Simulation summary

tetragonal ZrGeO4(110) (I4_1/amd), 4.7 Å thin film / HSE / mean nearest-neighbor separation 1.822 angstrom / geometric slab thickness excluding atomic radii 4.340 angstrom / min. internuclear distance 1.755 angstrom
zeta-V4C3(11-20), 4.3 Å thin film / r²SCAN / γ_surf 3.38 J/m^2
tetragonal GdRu4Sn6 (I-42m) / HSE / computed band gap 0.00 eV
TiCoPdGa (F-43m), Fe substituting for Co, 1 in 8 / PBEsol+DMFT / highest long-lived on-site d-electron moment in the paramagnetic (PM) phase 1.124 μ_B / max. d-shell μ_inst 1.982 μ_B
monoclinic W5Mo(110) (C2/m), 6.0 Å thin film / r²SCAN / E_vac − E_F 4.15 eV
GdGa2 (P6/mmm), (11-20) surface, 8.4 Å film / GGA-PBEsol / magnetization M 2.43 μB per atom
stannite Cu2ZnSnS4, Ti substitutional on Cu, site fraction 1/8 / r²SCANh (remark: doubtful: the moment doesn't fit the electron count, so bands are partly filled on this k-mesh) / computed ε(lowest unoccupied) − ε(highest occupied) 0.000 eV / total magnetic moment per cell 2.25 μ_B / maximum local spin moment 1.413 μ_B
trigonal TaSn3SSe7 (P3m1), Y substitutional on Ta, site fraction 1/4 / r²SCAN+D3(BJ) / DOS within ~0.4 eV of E_F 0.144 states/eV per atom